Simulation summary

The neutral V(Si) defect in Mg₂SiO₄ (No. 227) was studied in r2SCAN, where its total magnetic moment difference (cell with one vacancy minus perfect cell) equals 0.00 μB.

The neutral V(Ag) defect in AgAuS₂ (No. 12) was studied in r2SCAN, where its total magnetic moment difference (cell with one vacancy minus perfect cell) equals 0.00 μB.

The neutral V(Cd) defect in Cs₂CdS₂ (No. 139) was studied in r2SCAN+rVV10, where its total magnetic moment difference (cell with one vacancy minus perfect cell) equals 0.00 μB.

Within r2SCAN+rVV10, the neutral V(Cd) defect in CdBe₃Se₄ (No. 121) is found to have a total magnetic moment difference (cell with one vacancy minus perfect cell) of 1.82 μB.

Within r2SCAN, the neutral V(Si) defect in orthorhombic SiS₂ (No. 72) is found to have a total magnetic moment difference (cell with one vacancy minus perfect cell) of 0.00 μB.

Within r2SCAN, the neutral V(N) defect in La₃Si₆N₁₁ (No. 100) is found to have a total magnetic moment difference (cell with one vacancy minus perfect cell) of 1 μB.

A neutral Se vacancy in AgNbSe3 (Cmcm) was studied in r2SCAN, where its total magnetic moment difference (cell with one vacancy minus perfect cell) equals 1.22 μB.

The neutral V(O) defect in ordered Ba₀.₅Sr₀.₅FeO₃ (No. 123) was studied in r2SCAN+U, where its total magnetic moment difference (cell with one vacancy minus perfect cell) equals 1.74 μB.

The neutral V(Si) defect in Li₂BeSiO₄ (No. 7) was studied in r2SCAN, where its total magnetic moment difference (cell with one vacancy minus perfect cell) equals 0.00 μB.

Within r2SCAN+U, the neutral V(O) defect in Sr₂MnFeO₆ (No. 156) is found to have a total magnetic moment difference (cell with one vacancy minus perfect cell) of 0.00 μB.

A neutral O vacancy in BaTa2O3(AsO4)2 (R-3m) was studied in r2SCAN, where its total magnetic moment difference (cell with one vacancy minus perfect cell) equals 0.00 μB.

Within r2SCAN, the neutral V(Se) defect in LaCuSe₂ (No. 156) is found to have a total magnetic moment difference (cell with one vacancy minus perfect cell) of 0.00 μB.

The neutral V(O) defect in dolomite-type BaSn(BO₃)₂ was studied in r2SCAN, where its total magnetic moment difference (cell with one vacancy minus perfect cell) equals 0.00 μB.

Within r2SCAN, a neutral Al vacancy in α-LiAlO2 (R-3m) is found to have a total magnetic moment difference (cell with one vacancy minus perfect cell) of 3 μB.

The neutral V(O) defect in pyrochlore Cd₂Sb₂O₇ was studied in r2SCAN, where its total magnetic moment difference (cell with one vacancy minus perfect cell) equals 0.00 μB.

Within r2SCAN+U, a neutral O vacancy in TlMnSbO6 (P312) is found to have a total magnetic moment difference (cell with one vacancy minus perfect cell) of 0.00 μB.